Calculated properties

formula & space group & case & functional & remark & principal component of A(¹⁷O) with the smallest absolute value [MHz] & ¹⁷O A-tensor eigenvalue of intermediate magnitude [MHz] & oxygen-17 hyperfine interaction tensor eigenvalue farthest from zero [MHz] & core-polarisation term of the isotropic ¹⁷O HFCC [MHz] \\
\hline
monoclinic zirconium oxide & - & Os dopant on a Zr site, charge +2, spin 1, about C1 symmetry, nucleus: O with 1 Os at 1.93 Å and 2 Zr at 2.19 to 2.21 Å, 1.93 Å from the atom with the most spin & HSE06 hybrid DFT & - & -1.69 & 9.76 & -27.8 & 11.4 \\
monoclinic hafnium dioxide & - & Te dopant on an O site, charge +1, spin 1/2, on the O site with 3 Hf at a mean 2.08 Å, about C1 symmetry, nucleus: O with 4 Hf at 2.08 to 2.33 Å, 2.84 Å from the atom with the most spin & HSE06 hybrid DFT & this charge is never the stable one & -7.44 & -7.53 & -13.9 & 1.52 \\
HZO (HfZrO4) & Pc & Ti dopant on a Hf site complexed with an Y dopant on a Hf site, polar orthorhombic phase, Hf and Zr in alternate (001) planes, charge 0, spin 1/2, about C1 symmetry, nucleus: O with 2 Hf at 2.06 to 2.13 Å and 1 Zr at 2.18 Å, 2.7 Å from the atom with the most spin & HSE06 hybrid DFT & a lower, rearranged state exists & -0.03 & 0.16 & -19.1 & 5.31 \\
sapphire (aluminium oxide) & - & F dopant on an O site complexed with a Mg dopant on an Al site, charge -1, spin 1/2, about C1 symmetry, nucleus: O with 4 Al at 1.86 to 1.99 Å, 1.9 Å from the atom with the most spin & HSE06 hybrid DFT & this charge is never the stable one & -61.4 & -61.5 & -70.9 & 1.13 \\